| crystal | system | functional | highest spin moment of any atom [μB] |
|---|---|---|---|
| CrCl3 | sheet | PBE+U | 2.889 |